Calculated properties

| Formula | Space group | Case | Theory | Remark | Result | expt. |
|---|---|---|---|---|---|---|
| TeSe2 | C2/m | uniaxially strained by -1% along [001] | rVV10 | - | lowest optical-branch frequency at the BZ center (negative for an imaginary mode) -74.57 cm⁻¹ | - |
| H4GeNCl3 | R3 | pressurized to 2 GPa | vdW-DF2 | - | V/N 16.6 Å^3/atom | - |
| BaBi2O4 | R-3m | - | optB88-vdW | - | V/N 21.4 Å^3/atom | - |
| platinum diselenide | R-3m | pressurized to 0.5 GPa | r2SCAN+D3(BJ) | - | lowest optical-branch frequency at the BZ center (negative for an imaginary mode) 178.7 cm⁻¹ | - |
| ScIn2N3 | P-3m1 | - | r2SCAN+rVV10 | - | V/N 12.2 Å^3/atom | - |
| rock salt calcium oxide | - | uniaxially strained by -3% along [110] | DFT-r2SCAN | - | lowest optical-branch frequency at the BZ center (negative for an imaginary mode) 274.5 cm⁻¹ | - |
| SnGe2STe2 | P3m1 | pressurized to 4 GPa | DFT-r2SCAN | - | lowest optical-branch frequency at the BZ center (negative for an imaginary mode) 63.87 cm⁻¹; average lattice thermal conductivity at room temperature 2.301 W m⁻¹ K⁻¹; 300 K lattice thermal conductivity (LTC) transverse to the c axis 2.551 W m⁻¹ K⁻¹; κL along the c axis at room temperature 1.800 W m⁻¹ K⁻¹; lattice thermal conductivity (κxx + κyy + κzz)/3 at room temperature with one isotope per element 2.332 W m⁻¹ K⁻¹ | - |
| CsAgHfF6 | P312 | +6.75% shear strain between [1-100] and [11-20] | vdW-DF-cx | - | E_strain 1.041 meV per atom; shear stress 0.250 GPa | - |
| AcZn2VN4 | I-42m | - | DFT-r2SCAN | - | lattice parameter a 5.370 Å; c lattice constant 7.349 Å; calculated density 7.284 g/cm³; ⟨dNN⟩ 1.980 Å; shortest Zn nearest-neighbour distance 2.089 Å; maximum first-shell bond length around zinc 2.089 Å | - |
| HfZnGa2 | P4/mmm | - | DFT-PBEsol | - | lowest optical-branch frequency at the BZ center (negative for an imaginary mode) 117.5 cm⁻¹; ρab (phonon-limited, 300 K) 8.783 μΩ-cm; phonon-limited resistivity along the c axis at room temperature 7.835 μΩ-cm; electron-phonon interaction constant lambda 0.282; mean free path of electrons at room temperature 15.68 nm | - |
| PtNi2Al3 | P4/mmm | - | DFT-PBEsol | - | c-axis resistivity–mean free path product 9.830 10⁻¹⁶ Ω m² | - |
| LaCuZn2Al | Imm2 | - | r2SCAN+D3(BJ) | - | V/N 18.7 Å^3/atom | - |
| ScAlCl6 | C2 | - | TASK | doubtful | CBM effective mass 5.30 m_e | - |
| YCuP | P-62m | - | r2SCAN+SOC | - | E_f -0.89 eV per atom | - |
| TiMoGeC3 | P3m1 | -1.6% biaxial strain in the (0001) plane | DFT-r2SCAN | - | V/N 12.4 Å^3/atom | - |
| RbCl2F | P4/mmm | - | DFT-PBEsol | - | theoretical lowest direct band-gap energy E_dir 2.402 eV | - |
| AgBrCl | P2_1/m | - | rVV10 | - | DOS near EF (about ±0.2 eV) 0.703 states/eV per atom; Voigt–Reuss–Hill shear modulus 7.95 GPa; Young's modulus E in the Hill approximation 21.61 GPa; Hill-averaged Poisson ratio 0.359 | - |
| MgGa2SiN4 | I-42m | +3% biaxial strain in the (001) plane, other dimensions held | PET-MAD-S 1.6 (machine-learned potential) | - | E_strain 24.38 meV per atom; avg. in-plane stress (+ = tension) 11.18 GPa | - |
| Sc3Ag2Zn | P4/mmm | - | DFT-PBEsol | without LO-TO splitting | top zone-centre optical mode 209 cm⁻¹ | - |
| calcium pyroniobate | C2/m | - | r2SCAN+D3(BJ) | doubtful | orientationally averaged effective hole mass (harmonic average) 1.936 m_e | - |
| YGaH6 | R-3m | - | DFT-HSE06 | - | V/N 8.6 Å^3/atom | - |
| YGa2AlN4 | Pmm2 | - | rVV10 | - | orientationally averaged effective hole mass (harmonic average) 2.220 m_e | - |
| Zn7Se6Te | Imm2 | - | PBEsol+D3(BJ) | - | orientationally averaged effective hole mass (harmonic average) 0.281 m_e | - |
| Ti3Zn2Ga | P4/mmm | ε_biax = +1.5% in the (001) plane | AM05 | - | DOS near EF (about ±0.2 eV) 0.958 states/eV per atom; E_strain 2.637 meV per atom; avg. in-plane stress (+ = tension) 1.672 GPa | - |
| KLi2P | R-3m | - | DFT (LDA) | - | CBM effective mass 0.22 m_e | - |
| RbKNb2O6 | R3m | - | MACE-MPA-0 (machine-learned potential) | without LO-TO splitting | top zone-centre optical mode 845 cm⁻¹ | - |
| Sn3SSe5 | P3m1 | - | r2SCAN+D3(BJ) | - | lattice parameter a 3.797 Å; c lattice constant 18.54 Å; calculated density 5.615 g/cm³; ⟨dNN⟩ 2.683 Å | - |
| P | Amm2 | -2% biaxial strain in the (001) plane | HSE06+D3(BJ) | - | theoretical band gap Eg 1.44 eV | unstrained P (black phosphorus, orthorhombic, Cmce): band gap 0.34 eV (direct, approximate) |
| Na6Al2As3P | Cm | - | DFT-r2SCAN | - | mean separation ⟨d⟩ between arsenic and its 2 closest neighbors 2.511 Å; mean separation ⟨d⟩ between phosphorus and its 2 closest neighbors 2.410 Å | - |
| Rb2TiCl4Br2 | I4/mmm | - | DFT-HSE06 | - | V/N 31.0 Å^3/atom | - |
| CdIn2SiAs2P2 | Fmm2 | - | DFT-PBEsol | - | polycrystalline P-wave velocity 4.708 km/s; speed of sound (shear waves, polycrystal) 2.545 km/s; θD from elastic constants 291.4 K | - |
| LaMo2B2N | I4/mmm | - | r2SCAN-L | - | DOS near EF (about ±0.2 eV) 0.342 states/eV per atom | - |